Computed values

formula; space group; case; theory; remark; ¹⁷O principal hyperfine coupling constant (smallest in magnitude) [MHz]; intermediate-magnitude principal value of the ¹⁷O hyperfine tensor [MHz]; ¹⁷O principal hyperfine coupling constant (largest in magnitude) [MHz]; core-polarization contribution to the ¹⁷O isotropic hyperfine coupling constant [MHz]
monoclinic ZrO2; P21/c; C on O's site next to Sc on Zr's site, charge 0, spin 1/2, on the O site with 3 Zr at a mean 2.09 Å, about C1 symmetry, nucleus: O with 1 C at 1.41 Å, 1 Sc at 2.12 Å and 2 Zr at 2.14 to 2.76 Å, 1.41 Å from the atom with the most spin; HSE06 hybrid DFT; this charge is never the stable one; 5.92; 7.97; -37.8; 11.3
corundum (Al₂O₃); -; oxygen-lanthanum pair (Oᵢ–La_Al), charge -1, spin 1/2, about C1 symmetry, nucleus: O with 2 Al at 1.85 Å, 1 O at 1.87 Å and 1 La at 2.44 Å, part of the defect and with the most spin; HSE06 hybrid DFT; this charge is never the stable one; 21.5; 22.4; -244; 75.5
monoclinic HfO2; P21/c; F on O's site next to In on Hf's site, charge -1, spin 1/2, on the O site with 3 Hf at a mean 2.08 Å, about C1 symmetry, nucleus: O with 2 Hf at 2.01 to 2.02 Å and 1 In at 2.29 Å, 2.29 Å from the atom with the most spin; HSE06 hybrid DFT; this charge is never the stable one; -36.6; -37.0; -51.5; 3.20
HfZrO4; Pc; Sr on Hf's site next to a vacancy of O, polar orthorhombic phase, Hf and Zr in alternate (001) planes, charge +1, spin 1/2, on the O site with 2 Hf and 1 Zr at a mean 2.11 Å, about C1 symmetry, nucleus: O with 2 Hf at 2.11 to 2.18 Å, 1 O at 2.20 Å and 1 Zr at 2.21 Å, 2.2 Å from the atom with the most spin; HSE06 hybrid DFT; this charge is never the stable one; 13.7; 14.4; -218; 66.3